Simulation summary

wz-AlN:Mg,V with 8.33% Mg and 4.17% V as percentages of all cation sites (zero stress, one Al42Mg4V2N48 special quasirandom structure (SQS)) was studied in r²SCAN+rVV10, where its crystallographic density equals 3.279 g/cm³, its effective polar phonon frequency perpendicular to c equals 649 1/cm and its effective polar phonon frequency for E ∥ c equals 590 1/cm.